Formula  Case  Theory  Remark  Result
a 5-atom Ag cluster on Si(111), with one H on each top Si atom  lowest form found, unreacted with the surface  DFT (PBEsol)  the same calculation in r2SCAN+rVV10 missed its lab check; the flat form isn't level  E$_b$/n relative to isolated adatoms (positive = attractive) 0.83 eV; energy per atom relative to the bulk metal 1.32 eV; cluster binding energy per atom with respect to atoms in vacuum (> 0 if bound) 1.76 eV; dissociation energy into adsorbed 3-atom and 2-atom clusters 1.29 eV
3-atom indium nucleus on the clean TiN(100) surface  most stable configuration found, no reaction with the surface  r2SCAN+rVV10  this method missed its lab check  E$_b$/n relative to isolated adatoms (positive = attractive) 0.48 eV; reaction energy for cluster(N) → cluster(N−1) + isolated adatom, all adsorbed 0.62 eV; cluster binding energy per atom with respect to atoms in vacuum (> 0 if bound) 2.40 eV
a 5-atom Ru cluster on hydroxylated α-Al2O3(0001), with 15.3 bridging OH per nm²  lowest form found, unreacted with the surface  rev-vdW-DF2  the same calculation in r2SCAN+rVV10 missed its lab check; rests on an intact structure that is metastable against reacting with the surface  E$_b$/n relative to isolated adatoms (positive = attractive) 3.15 eV; reaction energy for cluster(N) → cluster(N−1) + isolated adatom, all adsorbed 4.25 eV
Ta_6 cluster on monolayer MoS$_2$  most stable configuration found, no reaction with the surface  rev-vdW-DF2  the same calculation in r2SCAN+rVV10 missed its lab check; rests on an intact structure that is metastable against reacting with the surface  E$_b$/n relative to isolated adatoms (positive = attractive) 2.73 eV; reaction energy for cluster(N) → cluster(N−1) + isolated adatom, all adsorbed 3.76 eV; energy per atom relative to the bulk metal 2.39 eV; cluster binding energy per atom with respect to atoms in vacuum (> 0 if bound) 5.86 eV; dissociation energy into adsorbed 3-atom and 3-atom clusters 4.17 eV
Rh_6/α-cristobalite SiO$_2$(101), F coverage 4.9 per nm²  most stable configuration found, no reaction with the surface  rev-vdW-DF2  the same calculation in r2SCAN+rVV10 missed its lab check; an atom lies within the surface  E$_b$/n relative to isolated adatoms (positive = attractive) 2.41 eV
2-atom Ti cluster on bare distorted cubic TaN(100)  most stable configuration found, no reaction with the surface  DFT (PBEsol)  the same calculation in r2SCAN+rVV10 missed its lab check; rests on an intact structure that is metastable against reacting with the surface; a soft, vacancy-free slab, unlike the real crystal  E$_b$/n relative to isolated adatoms (positive = attractive) 0.63 eV; reaction energy for cluster(N) → cluster(N−1) + isolated adatom, all adsorbed 1.25 eV; energy per atom relative to the bulk metal 0.93 eV; cluster binding energy per atom with respect to atoms in vacuum (> 0 if bound) 4.89 eV